formula & symmetry & method & result \\
\hline
Li2Ni2PtO6 & C2/m & r2SCAN+U & electric field gradient V_zz at Li -0.101 ×10²¹ V/m²; quadrupole asymmetry parameter for lithium 0.16; Li quadrupolar coupling constant C_Q (absolute value) 0.097 MHz; max. NQR freq. (Li) 0.049 MHz; electric field gradient V_zz at Ni -3.40 ×10²¹ V/m²; quadrupole asymmetry parameter for nickel 0.38 \\
K2Cd2Si2O7 & P-31m, #162 & r2SCAN meta-GGA & shortest Si–O distance 1.63 Å; shortest Cd–O distance 2.33 Å; shortest K–O distance 2.80 Å \\
C14H10FNO2 & P2_1, #4 & r2SCAN+rVV10 & effective electron mass in the a direction 1.8 m₀; electron effective mass m_e* along the b direction 30 m₀ \\
thallium scandium indium bromide TlScIn2Br6 & R-3, #148 & r2SCAN+rVV10 shifted to the HSE06 gap & ordinary refractive index at 589 nm 2.27; index of refraction along c at a wavelength of 589 nm 2.25 \\
ScMgAuZn intermetallic & F-43m, #216 & r2SCAN meta-GGA & reflectance (λ = 450 nm) 34 %; reflectance (λ = 550 nm) 42 %; reflectance (λ = 633 nm) 56 %; reflectance (λ = 650 nm) 59 % \\
SrLa2Ir intermetallic & R3m, #160 & r2SCAN meta-GGA & total DOS at the Fermi energy calculated with SOC 0.80 per eV per atom \\
FeH2I5 & P21/m & r2SCAN+U+rVV10 & shortest H–I distance 1.62 Å; shortest Fe–I distance 2.49 Å \\
barium lanthanum neptunium nitride Ba2La3NpN6 & C2/m, #12 & r2SCAN meta-GGA & orbital-resolved DOS at E_F for Ba 5d (eV⁻¹ per Ba atom) 0.42; orbital-resolved DOS at E_F for La 5d (eV⁻¹ per La atom) 0.56; orbital-resolved DOS at E_F for La 4f (eV⁻¹ per La atom) 0.036; orbital-resolved DOS at E_F for Np 6d (eV⁻¹ per Np atom) 0.065; orbital-resolved DOS at E_F for Np 5f (eV⁻¹ per Np atom) 1.40; orbital-resolved DOS at E_F for N 2p (eV⁻¹ per N atom) 0.044 \\
CH8GaN & C2/c, #15 & r2SCAN+rVV10 & average Bader volume per N atom 13.0 Å³; average Bader volume per H atom 8.1 Å³; average Bader volume per Ga atom 15.3 Å³; average Bader volume per C atom 9.8 Å³ \\
Pt5Al intermetallic & C2/m, #12 & r2SCAN meta-GGA & ⟨ε_2^inter⟩ (800–2500 nm) 53 \\
La12Ga5Sn intermetallic & Immm, #71 & r2SCAN meta-GGA & electric field gradient V_zz at Sn 9.25 ×10²¹ V/m²; quadrupole asymmetry parameter for tin 0.19 \\
YPd5Si2 & Immm & r2SCAN meta-GGA & unscreened free-carrier plasma energy ħω_p 3.82 eV; minimum Drude plasma frequency over polarization directions 3.15 eV; position of the lowest plasmon resonance 14.60 eV; quasi-static Q_LSPR (−ε_1/ε_2) at 633 nm 0.33; percentage of solar radiation absorbed by an opaque slab 38 %; visible light transmission (VLT) through a 10 nm film 27 % \\
lithium thallium uranium selenide LiTl2USe4 & P2/m, #10 & r2SCAN+rVV10 & volume 27.0 Å³ per atom \\
Ti2Co3Ir3 & Pmmm & r2SCAN meta-GGA & total DOS at the Fermi energy calculated with SOC 0.63 per eV per atom; E_coh with spin-orbit coupling 5.78 eV per atom \\
Ca2Mg2Cu3 intermetallic & C2/m, #12 & r2SCAN meta-GGA & CIE 1976 lightness 88; a* (CIELAB colour) -1; CIE 1976 b* coordinate 12; chroma C* 12 \\
vanadium zinc gallium carbide V4ZnGaC2 & P-6m2, #187 & r2SCAN meta-GGA & Ga quadrupolar coupling constant C_Q (absolute value) 54.9 MHz; max. NQR freq. (Ga) 27.4 MHz; electric field gradient V_zz at C 0.16 ×10²¹ V/m²; quadrupole asymmetry parameter for carbon 0.00 \\
Co2Ni4Cu intermetallic & R-3m, #166 & r2SCAN meta-GGA & product of resistivity and electron mean free path along the least favourable axis 12.9 ×10⁻¹⁶ Ω m²; spin polarization of the current 41 % \\
Ba2Pd6Bi intermetallic & C2/m, #12 & r2SCAN meta-GGA & formation enthalpy -0.48 eV per atom \\
CrPd6Au5 intermetallic & P2/m, #10 & r2SCAN meta-GGA & magnitude of the spin contribution to the chromium magnetic moment in the presence of SOC 3.49 Bohr magnetons \\
NaAuBr4·2H2O & Pnma & r2SCAN+rVV10 & single-crystal elastic constant C44 1.9 GPa; single-crystal elastic constant C55 12.2 GPa; single-crystal elastic constant C66 7.4 GPa \\
Be(H2PO2)2 & P4_12_12, #92 & r2SCAN+rVV10 shifted to the HSE06 gap & long-wavelength refractive index 1.58; high-frequency relative permittivity 2.49; real part of the complex refractive index at 589 nm 1.59; zero-frequency electronic birefringence Δn(0) 0.018; Δn at 589 nm 0.019; Abbe number (ν_d) 64 \\
Ca3Cu4Al4 intermetallic & I-43m, #217 & r2SCAN meta-GGA & average net Bader charge per Ca atom 1.38 e; average net Bader charge per Cu atom -2.05 e; average net Bader charge per Al atom 1.02 e \\
YZrNi2 & Amm2 & r2SCAN meta-GGA & unscreened free-carrier plasma energy ħω_p 4.05 eV; minimum Drude plasma frequency over polarization directions 3.59 eV; position of the lowest plasmon resonance 13.88 eV; quasi-static Q_LSPR (−ε_1/ε_2) at 633 nm 0.06; percentage of solar radiation absorbed by an opaque slab 41 %; visible light transmission (VLT) through a 10 nm film 22 % \\
C11H11BF2O3S & P-1 & r2SCAN+rVV10 & electron effective mass m_n* (density of states) 4.3 m₀; effective density of states in the conduction band at 300 K 2.2e+20 per cm³; gap to the next-higher conduction band 0.16 eV; hole mass 8.6 m₀; DOS effective mass m*_DOS (holes) 7.7 m₀; N_V (300 K) 5.4e+20 per cm³ \\